Calculated properties

At the PBEsol level, Sc2Pd2Ge (C2/c) shows a density of states within about 0.2 eV of the Fermi energy of 0.519 states/eV per atom, a shear modulus (VRH average) of 43.75 GPa, a Young's modulus (Voigt–Reuss–Hill average) of 117.5 GPa, a Poisson's ratio νH in the Hill approximation of 0.343, an aggregate compressional wave velocity VP of 5.025 km s⁻¹ and a transverse acoustic velocity vT in polycrystalline form of 2.459 km s⁻¹.

At the HSE06 level, the (010) surface of Cu7Zn2Ga2 (Imm2) (16.2 Å film) shows a density of states within about 0.2 eV of the Fermi energy of 0.226 states/eV per atom.